Computed values

formula  space group  case  experiment  functional  remark  result
TeSe  C2  (100) surface, 16.5 Å film  -  PBEsol  doubtful: it includes the strain energy of another functional's geometry  surface energy γ 0.52 J m⁻²
WGeSi  Cmcm  (001) surface, 9.2 Å film  -  PBEsol  -  surface energy γ 2.19 J m⁻²
ordered In0.5Ga0.5Se  No. 160  free-standing 2D crystal, 2 monolayers  -  HSE06@PBE  -  theoretical band-gap energy 1.65 eV
Sr2ZrTiO6 (strontium zirconium titanium oxide)  No. 87  -  -  r2SCAN+D3(BJ)-ATM  -  maximum phonon frequency at Γ (simulation cell) 826.0 cm^-1
SnGe2SeTe2  P3m1  (11-20) surface, 6.3 Å film  -  HSE06@PBE  -  electron affinity χ 4.09 eV
Rb3Cs3Cl3IBr2(100) slab  No. 35  film thickness 8.7 Å  -  HSE06  -  electron affinity χ 1.05 eV
ordered W0.5Mo0.5Te2  No. 11  -  -  PBE  -  theoretical band-gap energy 0.00 eV
ordered In0.5Al0.5As  No. 1  Ti_{In} center (site 2 of 3), 1 in every 6 substituted  -  r²SCAN  -  total magnetization of the cell 1 Bohr magnetons; max. atomic spin moment ms 0.833 Bohr magnetons
GaIn2AsSb2  No. 44  Cd_{In} center, Cd doping level: 25%  -  r²SCAN  -  a 4.262 Å; lattice parameter b 13.38 Å; lattice parameter c 6.387 Å; average bond length at the dopant site (4 nearest neighbors) 2.762 Å; volume change per atom -1.294 %
ordered Cd0.5Hg0.5Te(11-20) slab  No. 156  film thickness 11.5 Å  -  PBE+D3  -  surface energy γ 0.26 J m⁻²
HfWO4 (hafnium tungsten oxide)  No. 4  (001) slab, film thickness 10.3 Å  -  PBEsol  -  surface energy γ 2.29 J m⁻²
HfSiO4  P-421m  (100) surface, 9.0 Å film  -  r²SCAN  -  ionization potential 7.73 eV
intermetallic Fe3Co(010) slab  No. 65  film thickness 4.0 Å  -  PBEsol  -  magnetic moment 2.46 Bohr magnetons per atom
ordered Hf0.5Zr0.5O2(001) slab  No. 4  film thickness 15.8 Å  -  PBE  -  electron affinity χ 1.64 eV
GaLuO3 (gallium lutetium oxide)  No. 8  V_{Ga}^× center (4-fold site), supercell size: 30 atoms  -  PBEsol  -  average outward breathing displacement of the defect's nearest neighbours 0.328 Å; maximum host-atom displacement 0.407 Å
Sc2InAl2N5  C2/m  (110) surface, 8.8 Å film  -  PBE  -  ionization potential 3.45 eV
InAl3O6  R3  neutral O interstitial, 40-atom cell, from the pure elements  -  PBE  -  energy of formation 2.69 eV
Mg3Cd  P63/mmc  (0001) surface, 10.2 Å film  -  PBE  -  workfunction 3.89 eV
intermetallic Pd3AuSn2  No. 164  V_{Au}^× center, supercell size: 36 atoms  -  revPBE  -  near-Fermi-level density of states (DOS, window half-width ≈ 0.4 eV) 0.355 states/eV per atom
Cd2BaCSe  No. 156  I_{Se} center, -1% biaxial strain in the (0001) plane (indexed on the ordered cell), 1 in 6  -  HSE06  doubtful  total magnetization of the cell 0.500 Bohr magnetons; max. atomic spin moment ms 0.032 Bohr magnetons
YCI  No. 12  free-standing 2D crystal, 2 monolayers  -  PBE+D3(BJ)  -  cleavage energy 0.28 J m⁻²
ordered Sn0.5Si0.5O2(001) slab  No. 4  film thickness 9.4 Å  -  PBE  -  theoretical band-gap energy 2.51 eV
Li2TaNbO6 (lithium tantalum niobium oxide)  No. 146  Na_{Li} center (site 1 of 2), 1 in every 8 substituted  -  PBE  -  a 5.244 Å; lattice parameter c 13.95 Å; average bond length at the dopant site (6 nearest neighbors) 2.338 Å; volume change per atom 2.079 %
MgAlPO5  P21/c  -  MgAlPO5 (phase not stated): formation enthalpy -2405 kJ/mol, or -3.116 eV/atom  RPBE  doubtful: it includes the strain energy of another functional's geometry  formation energy per atom -2.58 eV atom⁻¹
Si3C(100) slab  No. 31  film thickness 6.7 Å  -  PBEsol  -  surface energy γ 1.43 J m⁻²
Sb2SeTe2  No. 6  -  -  LDA  doubtful: it includes the strain energy of another functional's geometry  formation energy per atom -0.18 eV atom⁻¹
SnGe  Pmma  -  -  PBEsol  -  near-Fermi-level density of states (DOS, window half-width ≈ 0.4 eV) 0.101 states/eV per atom
4H-carborundum  No. 186  Ga_{Si} center (site 2 of 2), 1 in every 16 substituted  -  PBEsol  -  a 3.093 Å; lattice parameter c 10.19 Å; average bond length at the dopant site (4 nearest neighbors) 2.013 Å; volume change per atom 1.371 %
Mg2GeSiN4  No. 4  -  -  vdW-DF  -  theoretical maximum gap around the Fermi energy 3.736 eV; theoretical HOMO-LUMO gap 3.736 eV
LiO4I  I41/a  sheet, 1 layer  -  PBEsol+D3  -  electron affinity χ 6.26 eV
MoPt2-type Ni2V(010) slab  -  film thickness 7.0 Å  -  PW91  doubtful: it includes the strain energy of another functional's geometry  surface energy γ 3.04 J m⁻²
Pt3Ge2 (platinum germanide)  No. 63  (100) slab, film thickness 7.1 Å  -  PET-OMAD-S (machine-learned potential)  -  surface energy γ 1.21 J m⁻²